First-principles data

Compound  Space group  Case  Theory  Remark  Result  observed
Ga5N4Sb  R3m  +0.5% biaxial strain in the (0001) plane  MS-B86bl  -  density of states within about 0.2 eV of the Fermi level 0.132 states/eV per atom  -
SbAl3N2P2  P3m1  -  DFT-PBEsol  -  density of states within about 0.2 eV of the Fermi level 0.204 states/eV per atom  -
CaHgGe (calcium mercury germanide)  P63mc  -  SCAN  -  density of states within about 0.2 eV of the Fermi level 0.113 states/eV per atom  -
VFe intermetallic  P4/mmm  -  LDA (VWN)  -  density of states within about 0.2 eV of the Fermi level 1.385 states/eV per atom; mean Fermi velocity 2.705 10⁵ m/s; spin polarisation near the Fermi level 58.42 %; largest spin moment on one atom 1.150 μB  VFe (Pm-3m): ordered moment 0.91 μB (for Fe, ordered alloy, average Fe moment)
La6InGe2 (lanthanum indium germanide)  P-62m  on the lattice of La6InSn2  DFT-r2SCAN  -  density of states within about 0.2 eV of the Fermi level 1.064 states/eV per atom  -
Ta2Nb5 intermetallic  I4/mmm  -  MS-B86bl  -  density of states within about 0.2 eV of the Fermi level 1.453 states/eV per atom  -
HfWTi2Si4 (hafnium tungsten titanium silicide)  Pmm2  at 9 GPa  DFT-HSE06  -  density of states within about 0.2 eV of the Fermi level 0.331 states/eV per atom  -
Eu3MgPt4 intermetallic  P4/mmm  -  DFT-PBEsol  doubtful  density of states within about 0.2 eV of the Fermi level 2.942 states/eV per atom  -
BaAg2ZnSb (barium silver zinc antimonide)  Imm2  -  HISS  -  density of states within about 0.2 eV of the Fermi level 0.249 states/eV per atom  -
Nb3Cu intermetallic  P4/nmm  -  DFT-PBEsol  -  density of states within about 0.2 eV of the Fermi level 0.880 states/eV per atom  -
Sb2S2Te  I4/mmm  -  r2SCAN-L  -  density of states within about 0.2 eV of the Fermi level 0.354 states/eV per atom  -
In3BN2P2  P3m1  -1.2% biaxial strain in the (0001) plane  DFT (LDA)  -  density of states within about 0.2 eV of the Fermi level 0.106 states/eV per atom  -
Y2Co4In3 intermetallic  P-3m1  -  DFT-r2SCAN  -  density of states within about 0.2 eV of the Fermi level 0.784 states/eV per atom; spin polarisation near the Fermi level -33.47 %; largest spin moment on one atom 1.346 μB  -
B11 AgTi  -  -0.8% uniaxial strain along [110]  HLE17  -  density of states within about 0.2 eV of the Fermi level 0.787 states/eV per atom  -
AlNi2Cu5 intermetallic  C2/m  at 5 GPa  DFT-PBEsol  -  density of states within about 0.2 eV of the Fermi level 0.389 states/eV per atom  -
FeMnPtAu5 intermetallic  Pmm2  -  SOGGA  -  density of states within about 0.2 eV of the Fermi level 0.670 states/eV per atom; spin polarisation near the Fermi level -55.62 %; largest spin moment on one atom 3.744 μB  -